Relaxed structures from a DFT study of Ti on Hf's site next to interstitial H in HfO2 (Pca21)

They can include metastable forms and reference structures, such as a clean host or a free molecule. Learned potentials proposed many of the starting structures, and made any amorphous part.

A periodic cell (HHf47O96Ti, charge -2, net moment 1 μB), relaxed in DD-r2SCAN (21.2% exact exchange):
145
Lattice="-5.2256 -10.0338 5.043 -5.2256 5.0169 -10.086 5.2256 -5.0169 -10.086" pbc="T T T"
Hf -0.183 -1.152 -17.737
O -1.402 -4.836 -16.388
O -1.397 0.195 -16.381
O -3.303 -2.875 -15.8
O -0.687 -2.157 -15.83
Hf -2.44 -6.201 -15.124
Hf 0.167 -3.836 -15.137
Hf -2.427 -1.169 -15.135
O -3.824 -5.214 -13.863
O -1.213 -4.819 -13.872
O -3.816 -0.199 -13.871
O -1.213 0.187 -13.863
O -4.526 -7.86 -13.302
O -1.907 -7.17 -13.314
O -4.53 -2.87 -13.295
O 0.706 -2.864 -13.309
O -1.91 -2.161 -13.309
Hf -2.769 -8.848 -12.586
Hf -5.401 -6.189 -12.599
Hf -0.151 -6.174 -12.606
Hf 2.446 -3.873 -12.601
Hf -2.785 -3.848 -12.609
Hf -0.173 -1.176 -12.598
Hf -2.815 1.173 -12.585
O -4.009 -10.234 -11.364
O 1.221 -5.193 -11.379
O -1.398 0.2 -11.352
O -1.406 -9.838 -11.333
O -4.005 -5.217 -11.34
O 3.864 -4.883 -11.341
O -1.398 -4.823 -11.349
O -4.021 -0.164 -11.344
O -3.314 -7.88 -10.775
O -5.913 -7.174 -10.775
O -0.715 -7.17 -10.795
O -3.309 -2.86 -10.794
O 1.926 -2.861 -10.794
O -5.926 -2.205 -10.766
O -0.697 -2.157 -10.791
O -3.359 2.194 -10.81
Hf -2.453 -11.21 -10.087
Hf -5.067 -8.889 -10.093
Hf 0.145 -8.858 -10.059
Hf -2.446 -6.182 -10.082
Hf -5.057 -3.86 -10.074
Hf 0.181 -3.871 -10.1
Hf -2.473 -1.149 -10.096
Hf 2.95 -6.24 -10.004
Ti -5.039 1.188 -10.03
H -5.587 3.695 -9.577
O -3.834 -10.231 -8.829
O -1.238 -9.851 -8.81
O -3.828 -5.221 -8.808
O 1.379 -5.24 -8.849
O -6.438 -4.828 -8.814
O -1.224 -4.818 -8.829
O 3.907 -4.606 -8.76
O -3.843 -0.214 -8.828
O -6.476 0.222 -8.829
O -1.227 0.203 -8.845
O -1.92 -12.199 -8.26
O -4.533 -7.883 -8.259
O -7.134 -7.172 -8.259
O -1.916 -7.179 -8.279
O -4.536 -2.863 -8.272
O 0.689 -2.854 -8.301
O -1.929 -2.147 -8.279
O 0.662 -7.913 -8.213
O 3.242 -7.134 -8.157
O -7.144 -2.164 -8.244
O -4.54 2.105 -8.229
Hf -2.788 -8.863 -7.558
Hf 2.431 -8.892 -7.551
Hf -0.168 -6.186 -7.57
Hf -8.012 -3.862 -7.55
Hf -2.789 -3.838 -7.561
Hf 2.413 -3.835 -7.565
Hf -0.175 -1.163 -7.587
Hf -5.401 -1.142 -7.595
Hf -2.804 1.178 -7.59
Hf -0.181 -11.215 -7.55
Hf -5.396 -6.187 -7.548
O -4.009 -10.223 -6.305
O 1.212 -10.236 -6.291
O -1.401 -9.849 -6.293
O -9.249 -5.242 -6.321
O -4.017 -5.203 -6.278
O 1.213 -5.209 -6.313
O -6.629 -4.827 -6.29
O -1.406 -4.826 -6.303
O -4.021 -0.183 -6.323
O -1.385 0.212 -6.33
O 1.917 -2.855 -5.754
O -3.32 -2.84 -5.785
O -0.696 -2.163 -5.811
O -0.701 -12.216 -5.732
O -3.309 -7.859 -5.749
O -5.933 -7.176 -5.744
O -0.693 -7.168 -5.745
O -8.549 -2.873 -5.744
O -5.915 -2.157 -5.733
O -3.292 2.141 -5.737
Hf 0.166 -3.85 -5.053
Hf -2.45 -1.148 -5.101
Hf 0.163 -13.931 -5.028
Hf -2.44 -11.211 -5.027
Hf -5.053 -8.858 -5.045
Hf 0.169 -8.85 -5.03
Hf -7.68 -6.198 -5.04
Hf -2.441 -6.164 -5.002
Hf -5.024 -3.831 -4.996
O -3.836 -10.208 -3.796
O -1.21 -9.834 -3.781
O -9.005 -5.149 -3.775
O -6.409 -4.816 -3.765
O -1.168 -4.819 -3.766
O -3.822 -0.188 -3.808
O -1.218 0.199 -3.793
O -3.774 -5.17 -3.736
O -1.92 -2.155 -3.398
O 0.745 -2.828 -3.326
O -1.96 -12.116 -3.174
O -4.526 -7.858 -3.236
O -7.143 -7.16 -3.222
O -1.901 -7.2 -3.243
O -4.495 -2.84 -3.184
Hf -0.191 -1.219 -2.558
Hf -2.777 -8.867 -2.52
Hf -5.363 -6.155 -2.507
Hf -0.167 -6.179 -2.48
Hf -2.665 -3.736 -2.379
O -4.015 -10.229 -1.275
O -1.403 -9.846 -1.251
O -1.472 -4.998 -1.283
O -4.04 -5.172 -1.226
O -0.938 -2.532 -1.133
O -3.322 -7.875 -0.725
O -5.916 -7.162 -0.696
O -3.357 -2.833 -0.602
Hf -2.446 -11.215 0.008
Hf -5.057 -8.865 -0.005
Hf -2.46 -6.195 0.024
O -3.819 -10.21 1.24
O -3.858 -5.23 1.282
O -4.53 -7.878 1.815

A periodic cell (HHf47O96Ti, charge +1), relaxed in r2SCAN:
145
Lattice="-5.2462 -10.0603 5.0588 -5.2462 5.0301 -10.1176 5.2462 -5.0301 -10.1176" pbc="T T T"
Hf -0.175 -1.169 -17.699
O -1.41 -4.84 -16.448
O -1.413 0.194 -16.424
O -0.71 -2.166 -15.875
Hf -2.45 -6.215 -15.192
Hf 0.158 -3.859 -15.174
Hf -2.469 -1.189 -15.183
O -3.788 -5.19 -13.914
O -1.247 -4.83 -13.919
O -3.841 -0.223 -13.901
O -1.226 0.111 -13.893
O -4.54 -7.875 -13.376
O -1.926 -7.197 -13.361
O -4.48 -2.913 -13.3
O 0.688 -2.872 -13.347
O -1.962 -2.31 -13.321
Ti -2.788 -3.903 -12.811
Hf -2.799 -8.888 -12.651
Hf -0.187 -6.194 -12.657
Hf -5.403 -6.203 -12.628
Hf 2.453 -3.86 -12.649
Hf -0.16 -1.198 -12.616
Hf -2.799 1.166 -12.65
O -4.034 -10.251 -11.377
O -1.403 -9.846 -11.379
O -4.028 -5.171 -11.409
O 1.19 -5.212 -11.382
O 3.828 -4.844 -11.379
O -1.504 -4.736 -11.435
O -3.996 -0.234 -11.363
O -1.377 0.235 -11.378
O -3.343 -7.891 -10.834
O -5.939 -7.194 -10.818
O -0.708 -7.148 -10.829
O -3.235 -2.891 -10.773
O 1.926 -2.857 -10.828
O -5.893 -2.177 -10.824
O -0.706 -2.132 -10.779
O -3.318 2.15 -10.824
H -2.481 -3.481 -10.587
Hf -2.45 -11.222 -10.114
Hf -5.087 -8.905 -10.1
Hf 0.167 -8.873 -10.122
Hf -2.476 -6.2 -10.146
Hf 2.787 -6.205 -10.112
Hf -5.134 -3.903 -10.108
Hf 0.195 -3.839 -10.113
Hf -2.41 -1.038 -10.075
Hf -5.077 1.174 -10.115
O -1.216 -9.861 -8.852
O -3.85 -5.223 -8.867
O 1.4 -5.218 -8.854
O -1.234 -4.816 -8.89
O -6.459 0.19 -8.856
O -3.839 -10.258 -8.848
O -6.473 -4.855 -8.847
O 4.027 -4.834 -8.845
O -3.835 -0.169 -8.831
O -1.208 0.22 -8.844
O -1.93 -12.223 -8.298
O -4.557 -7.911 -8.286
O 0.694 -7.89 -8.304
O -7.163 -7.221 -8.303
O -1.934 -7.184 -8.31
O 3.316 -7.193 -8.293
O -4.553 -2.87 -8.307
O 0.704 -2.865 -8.291
O -7.168 -2.173 -8.303
O -1.93 -2.148 -8.294
O -4.555 2.174 -8.295
Hf -0.173 -11.234 -7.589
Hf -2.785 -8.889 -7.593
Hf 2.449 -8.89 -7.591
Hf -5.414 -6.213 -7.576
Hf -0.18 -6.195 -7.606
Hf -8.05 -3.861 -7.585
Hf 2.459 -3.86 -7.583
Hf -2.805 -3.847 -7.583
Hf -5.413 -1.176 -7.587
Hf -0.168 -1.175 -7.577
Hf -2.8 1.201 -7.555
O -4.021 -10.262 -6.325
O 1.21 -10.262 -6.318
O -1.401 -9.858 -6.316
O -9.282 -5.233 -6.32
O -4.026 -5.224 -6.327
O 1.22 -5.239 -6.322
O -6.656 -4.838 -6.324
O -1.403 -4.834 -6.338
O -4.036 -0.19 -6.315
O -1.409 0.195 -6.319
O -0.702 -12.229 -5.774
O -3.311 -7.893 -5.771
O 1.92 -7.908 -5.771
O -5.938 -7.181 -5.752
O -0.686 -7.189 -5.766
O -8.572 -2.875 -5.776
O -3.325 -2.865 -5.769
O 1.922 -2.88 -5.76
O -5.943 -2.165 -5.769
O -0.698 -2.168 -5.765
O -3.333 2.172 -5.753
Hf 0.164 -13.921 -5.06
Hf -2.439 -11.23 -5.05
Hf -5.045 -8.868 -5.061
Hf 0.173 -8.885 -5.054
Hf -7.703 -6.202 -5.054
Hf -2.442 -6.195 -5.061
Hf -5.079 -3.861 -5.056
Hf 0.165 -3.867 -5.061
Hf -2.458 -1.17 -5.056
O -3.832 -10.248 -3.792
O -1.189 -9.878 -3.783
O -9.091 -5.22 -3.791
O -3.833 -5.221 -3.794
O -6.465 -4.834 -3.793
O -1.214 -4.845 -3.798
O -3.853 -0.194 -3.793
O -1.222 0.196 -3.792
O -1.922 -12.224 -3.227
O -4.531 -7.884 -3.237
O -7.174 -7.183 -3.227
O -1.885 -7.217 -3.249
O -4.551 -2.856 -3.235
O 0.697 -2.882 -3.232
O -1.925 -2.167 -3.241
Hf -2.791 -8.89 -2.525
Hf -5.414 -6.195 -2.526
Hf -0.154 -6.222 -2.533
Hf -2.791 -3.859 -2.528
Hf -0.176 -1.178 -2.529
O -4.033 -10.256 -1.26
O -1.421 -9.876 -1.253
O -4.026 -5.22 -1.262
O -1.388 -4.852 -1.273
O -3.309 -7.896 -0.709
O -5.946 -7.192 -0.712
O -3.326 -2.863 -0.711
O -0.703 -2.17 -0.706
Hf -2.467 -11.25 0.004
Hf -5.078 -8.886 0.003
Hf -2.446 -6.201 0.003
O -3.845 -10.265 1.269
O -3.839 -5.222 1.258
O -4.55 -7.897 1.817

A periodic cell (HHf47O96Ti, net moment 1 μB), relaxed in r2SCAN:
145
Lattice="-5.2462 -10.0603 5.0588 -5.2462 5.0301 -10.1176 5.2462 -5.0301 -10.1176" pbc="T T T"
Hf -0.193 -1.186 -17.668
O -1.442 -4.806 -16.44
O -1.375 0.215 -16.425
O -0.715 -2.163 -15.865
O -3.256 -2.841 -15.816
H -2.485 -3.307 -15.458
Hf -2.46 -6.212 -15.171
Hf 0.192 -3.835 -15.174
Ti -2.368 -1.033 -15.09
O -3.838 -5.212 -13.918
O -1.227 -4.808 -13.921
O -3.846 -0.198 -13.899
O -1.223 0.25 -13.88
O -4.545 -7.896 -13.35
O -1.926 -7.188 -13.359
O 0.703 -2.863 -13.351
O -1.939 -2.131 -13.358
O -4.568 -2.89 -13.329
Hf -0.175 -6.191 -12.655
Hf -0.188 -1.167 -12.654
Hf -2.798 1.168 -12.654
Hf -2.795 -8.893 -12.645
Hf -5.418 -6.213 -12.63
Hf 2.453 -3.862 -12.647
Hf -2.795 -3.831 -12.629
O -4.012 -10.262 -11.38
O -1.398 -9.858 -11.376
O -4.026 -5.223 -11.38
O 1.22 -5.231 -11.387
O -1.405 -4.837 -11.384
O 3.844 -4.828 -11.376
O -4.026 -0.193 -11.374
O -1.408 0.199 -11.369
O -3.32 -7.896 -10.826
O -5.935 -7.179 -10.806
O -0.694 -7.189 -10.826
O -3.32 -2.865 -10.811
O 1.926 -2.876 -10.826
O -5.94 -2.163 -10.822
O -0.702 -2.168 -10.83
O -3.322 2.166 -10.814
Hf -2.449 -11.225 -10.112
Hf -5.077 -8.893 -10.119
Hf 0.161 -8.888 -10.125
Hf -2.452 -6.202 -10.113
Hf 2.797 -6.203 -10.12
Hf -5.079 -3.861 -10.117
Hf 0.171 -3.86 -10.118
Hf -2.45 -1.167 -10.111
Hf -5.067 1.181 -10.118
O -3.847 -10.253 -8.853
O -3.84 -5.221 -8.851
O 1.404 -5.235 -8.86
O -1.218 -4.831 -8.853
O -6.472 0.192 -8.863
O -1.216 -9.863 -8.842
O -6.465 -4.823 -8.847
O 4.025 -4.849 -8.841
O -3.845 -0.197 -8.849
O -1.216 0.193 -8.844
O -1.925 -12.221 -8.289
O -4.544 -7.889 -8.289
O 0.709 -7.907 -8.272
O -7.181 -7.172 -8.279
O -1.917 -7.195 -8.292
O 3.321 -7.213 -8.311
O -4.552 -2.864 -8.288
O 0.704 -2.867 -8.304
O -7.177 -2.154 -8.293
O -1.927 -2.164 -8.29
O -4.552 2.158 -8.283
Hf 2.457 -8.93 -7.686
Hf -0.177 -11.236 -7.575
Hf -2.8 -8.886 -7.585
Hf -5.421 -6.2 -7.585
Hf -0.155 -6.189 -7.587
Hf -8.043 -3.855 -7.589
Hf -2.792 -3.862 -7.585
Hf 2.454 -3.884 -7.565
Hf -5.415 -1.176 -7.585
Hf -0.169 -1.185 -7.578
Hf -2.793 1.17 -7.588
O -4.038 -10.257 -6.321
O 1.207 -10.201 -6.331
O -1.425 -9.873 -6.307
O -9.274 -5.222 -6.321
O -4.029 -5.223 -6.321
O 1.224 -5.212 -6.336
O -1.405 -4.85 -6.326
O -6.653 -4.822 -6.315
O -4.036 -0.19 -6.323
O -1.41 0.192 -6.316
O -0.694 -12.218 -5.753
O -3.311 -7.899 -5.76
O -5.939 -7.187 -5.758
O -0.652 -7.201 -5.759
O -8.579 -2.856 -5.771
O -3.324 -2.868 -5.764
O 1.929 -2.856 -5.764
O -0.699 -2.176 -5.763
O -5.944 -2.147 -5.761
O -3.309 2.166 -5.761
Hf -5.079 -8.891 -5.058
Hf -7.701 -6.199 -5.055
Hf -2.448 -6.202 -5.056
Hf -5.076 -3.857 -5.057
Hf 0.196 -3.882 -5.06
Hf -2.449 -1.179 -5.056
Hf 0.164 -13.929 -5.048
Hf -2.469 -11.252 -5.046
Hf 0.109 -8.914 -5.024
O -3.842 -10.254 -3.789
O -1.228 -9.88 -3.782
O -9.087 -5.222 -3.792
O -3.837 -5.224 -3.8
O -6.463 -4.832 -3.788
O -1.219 -4.833 -3.799
O -3.842 -0.196 -3.794
O -1.22 0.196 -3.79
O -1.925 -12.233 -3.224
O -4.548 -7.895 -3.235
O -7.173 -7.192 -3.233
O -1.92 -7.2 -3.243
O -4.55 -2.864 -3.231
O 0.701 -2.859 -3.239
O -1.93 -2.157 -3.228
Hf -2.801 -8.888 -2.525
Hf -5.416 -6.203 -2.531
Hf -0.152 -6.194 -2.542
Hf -2.791 -3.859 -2.53
Hf -0.167 -1.173 -2.53
O -4.035 -10.252 -1.26
O -1.409 -9.861 -1.26
O -4.027 -5.224 -1.274
O -1.399 -4.836 -1.271
O -3.325 -7.9 -0.71
O -5.942 -7.189 -0.707
O -3.317 -2.88 -0.689
O -0.696 -2.162 -0.714
Hf -2.455 -11.23 0.008
Hf -5.084 -8.889 0.003
Hf -2.444 -6.217 -0.024
O -3.849 -5.247 1.239
O -3.844 -10.246 1.266
O -4.554 -7.894 1.826

A periodic cell (HHf47O96Ti, charge -2, net moment 1 μB), relaxed in r2SCAN:
145
Lattice="-5.2462 -10.0603 5.0588 -5.2462 5.0301 -10.1176 5.2462 -5.0301 -10.1176" pbc="T T T"
Hf -0.185 -1.154 -17.794
O -1.412 -4.847 -16.438
O -1.406 0.197 -16.431
O -0.688 -2.164 -15.88
O -3.314 -2.882 -15.848
Hf -2.449 -6.218 -15.173
Hf 0.168 -3.846 -15.186
Hf -2.435 -1.173 -15.184
O -3.835 -5.229 -13.904
O -1.214 -4.83 -13.914
O -3.826 -0.202 -13.911
O -1.213 0.189 -13.905
O -1.917 -7.189 -13.356
O 0.708 -2.87 -13.351
O -1.919 -2.167 -13.35
O -4.545 -7.88 -13.343
O -4.55 -2.876 -13.335
Hf -2.797 -3.858 -12.65
Hf -2.781 -8.871 -12.627
Hf -5.423 -6.206 -12.64
Hf -0.152 -6.189 -12.648
Hf 2.455 -3.884 -12.641
Hf -0.174 -1.179 -12.64
Hf -2.826 1.177 -12.627
O -4.03 -10.263 -11.398
O -1.418 -9.862 -11.366
O -4.025 -5.231 -11.373
O 1.219 -5.206 -11.414
O 3.875 -4.895 -11.373
O -1.409 -4.833 -11.382
O -4.045 -0.16 -11.374
O -1.409 0.202 -11.386
O -3.325 -7.899 -10.809
O -5.935 -7.194 -10.809
O -0.714 -7.189 -10.828
O -3.321 -2.865 -10.828
O 1.935 -2.868 -10.827
O -5.948 -2.21 -10.797
O -0.698 -2.164 -10.825
O -3.368 2.202 -10.846
Hf -2.462 -11.24 -10.121
Hf -5.086 -8.913 -10.127
Hf 0.145 -8.88 -10.092
Hf -2.456 -6.198 -10.116
Hf -5.077 -3.869 -10.107
Hf 0.181 -3.882 -10.134
Hf -2.481 -1.151 -10.13
Ti -5.055 1.196 -10.058
Hf 2.966 -6.26 -10.034
H -5.612 3.698 -9.603
O -3.844 -10.259 -8.855
O 1.39 -5.256 -8.877
O -1.224 -4.829 -8.855
O -3.853 -0.221 -8.851
O -6.499 0.227 -8.854
O -1.227 0.205 -8.872
O -1.238 -9.875 -8.836
O -3.838 -5.236 -8.832
O -6.459 -4.839 -8.84
O 3.928 -4.616 -8.784
O -1.93 -12.232 -8.285
O -4.551 -7.903 -8.284
O -7.163 -7.192 -8.285
O -1.925 -7.199 -8.305
O -4.556 -2.87 -8.297
O 0.691 -2.86 -8.327
O -7.173 -2.171 -8.269
O -1.937 -2.154 -8.305
O -4.559 2.108 -8.256
O 0.665 -7.931 -8.24
O 3.255 -7.155 -8.18
Hf -0.183 -11.245 -7.576
Hf -2.799 -8.886 -7.584
Hf 2.438 -8.918 -7.575
Hf -5.417 -6.203 -7.574
Hf -0.169 -6.202 -7.596
Hf -8.044 -3.872 -7.576
Hf -2.801 -3.847 -7.586
Hf 2.421 -3.845 -7.592
Hf -0.176 -1.166 -7.613
Hf -5.423 -1.144 -7.623
Hf -2.814 1.18 -7.615
O -4.029 -10.251 -6.324
O 1.212 -10.264 -6.309
O -1.411 -9.873 -6.31
O -9.291 -5.258 -6.339
O -4.038 -5.219 -6.294
O 1.214 -5.225 -6.331
O -6.661 -4.838 -6.307
O -1.416 -4.837 -6.321
O -4.041 -0.186 -6.34
O -1.394 0.214 -6.348
O -0.702 -12.25 -5.75
O -3.32 -7.879 -5.767
O -5.954 -7.196 -5.761
O -0.694 -7.187 -5.763
O -8.581 -2.88 -5.762
O 1.927 -2.862 -5.773
O -3.331 -2.848 -5.801
O -5.937 -2.164 -5.751
O -0.697 -2.169 -5.828
O -3.305 2.148 -5.757
Hf -5.072 -8.881 -5.063
Hf -7.709 -6.214 -5.059
Hf 0.168 -3.86 -5.072
Hf -2.46 -1.151 -5.119
Hf 0.165 -13.968 -5.047
Hf -2.448 -11.24 -5.044
Hf 0.17 -8.872 -5.047
Hf -2.45 -6.18 -5.02
Hf -5.044 -3.84 -5.014
O -3.847 -10.235 -3.806
O -1.21 -9.858 -3.79
O -9.039 -5.166 -3.786
O -6.43 -4.827 -3.774
O -1.167 -4.829 -3.776
O -3.833 -0.19 -3.818
O -1.219 0.202 -3.803
O -3.782 -5.183 -3.744
O -1.932 -2.16 -3.407
O -1.91 -7.219 -3.253
O 0.747 -2.834 -3.338
O -1.968 -12.149 -3.184
O -4.546 -7.877 -3.247
O -7.174 -7.18 -3.233
O -4.516 -2.846 -3.194
Hf -0.192 -1.222 -2.57
Hf -2.788 -8.89 -2.531
Hf -5.385 -6.172 -2.517
Hf -0.169 -6.193 -2.488
Hf -2.68 -3.747 -2.391
O -4.035 -10.258 -1.277
O -1.413 -9.87 -1.253
O -1.487 -5.012 -1.287
O -4.064 -5.188 -1.227
O -0.931 -2.539 -1.137
O -3.334 -7.894 -0.728
O -5.939 -7.183 -0.698
O -3.365 -2.842 -0.605
Hf -2.454 -11.245 0.006
Hf -5.077 -8.889 -0.008
Hf -2.471 -6.213 0.023
O -3.828 -10.238 1.245
O -3.87 -5.246 1.288
O -4.549 -7.898 1.821
